Crystal  Case  Functional  Remark  Clean-wall barrier for an equal wall area [eV]
Hf substituting for Zn at the 180° domain wall on (21-30) in wurtzite ZnO  array of kinks spaced 2.5 cells apart on an IDB*, wall moves as the kinks move, defect of charge +2, wall area 89 Å²/defect  HSE06 on r²SCAN+rVV10 geometries  not checked against measurements  0.486
protonic defect bonded to O at the (110) 180° domain wall of ferroelectric orthorhombic Hf0.5Zr0.5O2 (space group Pca2₁)  tetragonal pattern inverted, polar layers in registry, alternating cation planes along c, charge state +1, defect at fractional (0.25, 0.75, 0.25) of the non-polar parent, O site with 3-fold coordination, 74 Å² of wall area per defect, wall motion with oxygen crossing the cation plane  PBEsol on r²SCAN+rVV10 geometries  not checked against measurements; depends on the cell's width  0.256
Al substituting for Hf at the 180° domain wall on (010) in ferroelectric orthorhombic (Pca2_1) HfO2  tetragonal pattern kept, polar layers in register, +1% biaxial strain transverse to the polar axis, charge -1, defect at (0, 0, 0) (non-polar parent cell), 1 defect per 53 Å² of wall, path with O staying inside its cation tetrahedron  r²SCAN on r²SCAN+rVV10 geometries  not checked against measurements  0.330
W in place of Hf at the 180° domain wall on (100) in polar orthorhombic (Pca21) HfO2  with the tetragonal pattern reversed and the polar layers in register, charge +2, defect at (0, 0, 0) of the non-polar parent's cell, one defect per 51 Å² of wall, wall moving with oxygen crossing the cation plane  LDA on r²SCAN+rVV10 geometries  not checked against measurements  0.124
Si in place of Hf at the 180° domain wall on (010) in polar orthorhombic (Pca21) HfO2  with the tetragonal pattern kept and the polar layers in register, at -2% biaxial strain across the polar axis, charge 0, defect at (0, 0, 0) of the non-polar parent's cell, one defect per 52 Å² of wall, wall moving with oxygen staying in its cation tetrahedron  LDA on r²SCAN+rVV10 geometries  not checked against measurements; may be far too low, as this method favours a form midway through the step  0.064
wz-AlN with V_Al at the 180° DW on (21-30)  array of kinks spaced 2.5 cells apart on an IDB*, wall moves as the kinks move, defect of charge -3, wall area 123 Å²/defect  r²SCAN+rVV10  not checked against measurements  1.518
head-to-tail 90° (101) domain wall in tetragonal PbTiO3 containing a substitutional Ga_Ti defect  charge state -1, defect at fractional coordinates (0.5, 0.5, 0.5) of the nonpolar parent cell, one defect per 89 Å² of domain wall  PBEsol on r²SCAN+rVV10 geometries  not checked against measurements; a lower bound  0.047
Mg substituting for Ti at the 180° domain wall on (100) in tetragonal BaTiO3  a and b fixed to the SrTiO3 lattice, q = -2, defect site (0.5, 0.5, 0.5) in the paraelectric reference cell, 65 Å² of wall per defect, wall kept planar as it moves  r²SCAN+rVV10  not checked against measurements  0.321
Y in place of Hf at the 180° domain wall on (010) in polar orthorhombic (Pca21) HfO2  with the tetragonal pattern kept and the polar layers in register, at -2% biaxial strain across the polar axis, charge -1, defect at (0, 0, 0) of the non-polar parent's cell, one defect per 52 Å² of wall, wall moving with oxygen staying in its cation tetrahedron  PBEsol on r²SCAN+rVV10 geometries  not checked against measurements  0.131
La in place of Hf paired with a vacancy of O at the 180° domain wall on (110) in polar orthorhombic (Pca21) Hf0.5Zr0.5O2  with the tetragonal pattern reversed and the polar layers in register, cations ordered in planes that alternate along c, charge +1, defect at (0, 0, 0) and (0.25, -0.25, -0.25) of the non-polar parent's cell, 3-fold O site, one defect per 74 Å² of wall, wall moving with oxygen crossing the cation plane  r²SCAN on r²SCAN+rVV10 geometries  not checked against measurements; depends on the cell's width  0.262